hexagonal Ca5As3 (P63/mcm, hexagonal), Sr_{Ca} center (14-fold site), 1 out of 20 / GAM / density of electronic states g(E) within roughly 0.4 eV on either side of the Fermi level: 0.276 states/eV per atom